{"compound": "MgSO4", "space_group": "F-43m", "method": "r2SCAN meta-GGA", "nearest neighbours (S–O) [Å]": 1.47, "nearest neighbours (Mg–O) [Å]": 1.91}
{"compound": "C14H17ClN2O3", "space_group": "P-1", "method": "r2SCAN+rVV10", "nearest neighbours (H–N) [Å]": 1.03, "nearest neighbours (C–H) [Å]": 1.08, "nearest neighbours (C–O) [Å]": 1.22, "nearest neighbours (N–N) [Å]": 1.29, "nearest neighbours (C–N) [Å]": 1.33, "nearest neighbours (C–C) [Å]": 1.39}
{"compound": "NbRuPd2", "space_group": "Pmma", "method": "r2SCAN meta-GGA", "nearest neighbours (Nb–Pd) [Å]": 2.70, "nearest neighbours (Nb–Ru) [Å]": 2.72}
{"compound": "ZrNiH3", "space_group": "Cmcm", "method": "r2SCAN meta-GGA", "nearest neighbours (Ni–H) [Å]": 1.63, "nearest neighbours (Zr–H) [Å]": 2.11}
{"compound": "CaZn2Sb2", "space_group": "P-3m1", "method": "r2SCAN+rVV10", "nearest neighbours (Zn–Sb) [Å]": 2.68, "nearest neighbours (Ca–Sb) [Å]": 3.19}
{"compound": "U2W3Si4", "space_group": "P2_1/c", "method": "r2SCAN meta-GGA", "nearest neighbours (Si–Si) [Å]": 2.53, "nearest neighbours (W–Si) [Å]": 2.53, "nearest neighbours (U–Si) [Å]": 2.81}
{"compound": "Li2PbTeO6", "space_group": "R3", "method": "r2SCAN meta-GGA", "nearest neighbours (Te–O) [Å]": 1.92, "nearest neighbours (Li–O) [Å]": 1.96, "nearest neighbours (Pb–O) [Å]": 2.13}
{"compound": "Ba2Co2P2N", "space_group": "C2/m", "method": "r2SCAN meta-GGA", "nearest neighbours (Co–N) [Å]": 1.79, "nearest neighbours (Co–P) [Å]": 2.23, "nearest neighbours (Ba–N) [Å]": 2.84}
{"compound": "Ba2Pd6SbP", "space_group": "R-3m", "method": "r2SCAN meta-GGA", "nearest neighbours (Pd–P) [Å]": 2.32, "nearest neighbours (Pd–Sb) [Å]": 2.64, "nearest neighbours (Ba–Pd) [Å]": 3.40}
{"compound": "NaIrF5", "space_group": "C2/c", "method": "r2SCAN meta-GGA", "nearest neighbours (Ir–F) [Å]": 1.91, "nearest neighbours (Na–F) [Å]": 2.23}
{"compound": "AgH2I3", "space_group": "P-1", "method": "r2SCAN+rVV10", "nearest neighbours (H–I) [Å]": 1.65, "nearest neighbours (Ag–I) [Å]": 2.82}
{"compound": "K3Ra2UO6", "space_group": "C2/m", "method": "r2SCAN+U", "nearest neighbours (U–O) [Å]": 2.19, "nearest neighbours (K–O) [Å]": 2.70, "nearest neighbours (Ra–O) [Å]": 2.76}